NH3 adsorbed on Rh(100) | rev-vdW-DF2 (remark: this method missed its lab check on binding energies) | adsorption free energy in the harmonic approximation at 200 °C and 10 Pa: -0.07 eV | adsorption free energy in the harmonic approximation at 300 °C and 10 Pa: 0.14 eV | adsorption free energy in the harmonic approximation at 400 °C and 10 Pa: 0.35 eV
a-In-Zn-O (cation ratio In:Zn = 5:1), In atom (bonded to 5 O at 2.09 to 2.24 Å), quenched sample no. 7, free of defects | LAK on r2SCAN geometries (remark: such values missed their lab check, which had only other elements; a learned potential made the glass) | nuclear quadrupole interaction constant C_Q(¹¹⁵In): -153 MHz
amorphous In-Ga-Zn-O (In:Ga:Zn = 1:3:6), O atom (bonded to 2 In and 2 Zn; 2.66 Å from the defect) at an O vacancy holding two H (charge 0; as two H on metals; the missing O was bonded to 3 In and 1 Zn; nearest metals Zn at 2.3 Å, In at 2.3 Å, In at 2.4 Å, In at 2.5 Å and In at 3.0 Å) | r2SCAN meta-GGA (remark: such values missed their lab check; a learned potential made the glass) | ¹⁷O quadrupole coupling constant (C_Q): 3.23 MHz | η (EFG): 0.29
α-cristobalite SiO2(101) slab bearing 4.9 single silanols (≡Si-OH) per square nanometer of surface, gain peak (mostly the rock of CH3 bonded to C) in the infrared difference spectrum (after less before, reacting groups only, field normal to the surface, 20 cm-1 line width) of the step O-H* + SiMe3(OEt) → O-SiMe2(OEt)* + CH4, cell area 1.6 nm² | r2SCAN+rVV10 (remark: such values missed their lab check in r2SCAN+rVV10; the product may have lower forms) | harm. freq.: 1123 cm^-1
borophosphosilicate glass with three B and two P to 14 Si (modelled as Si28B6P4O75), reaction B-O + CH3OH → B-OCH3 + H-O of one molecule with one B-O bond, at one 1.36 Å bond picked as typical, with the attacked B bonded to 3 O, and the leaving O to 1 B and 1 Si at an angle of 139° to the bond, in the product | r2SCAN+rVV10 (remark: the glass is a bond-switching model) | partial charge of the attacked boron from Bader analysis: 2.42 e | partial charge (Bader) on the leaving O: -1.49 e | atoms-in-molecules (AIM) net charge of the molecule's oxygen: -1.38 e | transferred-H Bader charge: 0.68 e
one H2 molecule on free-standing graphene with a divacancy rebuilt as three pentagons and three heptagons | RPBE-D3(0) on r2SCAN+rVV10 geometries (remark: r2SCAN+rVV10 missed its lab check on the few such cases measured; the molecule can also react with the sheet) | adsorption energy at the physisorption minimum (negative for binding): -0.059 eV
Ga at the Σ11 (332)[1-10] symmetric tilt grain boundary in bcc Mo, most stable site, one solute atom per 0.93 nm² | r2SCAN meta-GGA | shortest Ga-Mo distance from the solute: 2.55 Å | q_Bader of the Ga solute: -0.42 e | gallium solute atomic volume from Voronoi analysis: 15.6 Å3
Si(100)-(2×1) surface with all dimers doubly occupied by Br (one per dimer atom), one impact of a neutral 25 eV Kr atom, polar angle 0°, aim 0.1 Å from highest Si, trajectory clearing Br at 2.1 Å above the top by 0.77 Å and Si at the top by 0.10 Å, T_slab = 0 K, at F_max on the projectile | r2SCAN meta-GGA (remark: not checked against measurements; one trajectory, not a mean) | potential energy relative to the slab at rest and the projectile at infinity: 11.62 eV